Computed values

With LDA, we obtain for La2Ni3Ge (lanthanum nickel germanide) [P-6m2] a D(E) averaged from about 0.2 eV below to about 0.2 eV above EF of 0.641 states/eV per atom.